DFT results

Crystal  Space group  Theory  States at Fermi level with spin-orbit coupling [per eV per atom]
AuNi4Mn  F-43m, no. 216  r2SCAN  0.90